Simulation summary

Formula	Symmetry	System	Functional	Remark	Mg–Sb nearest-neighbour bond length for charge 0 [Å]
GaAlSb$_{2}$	No. 115	point defect Mg$_{i}$, ordered phase of the alloy	HSE	the guest may have taken a host atom's site	2.67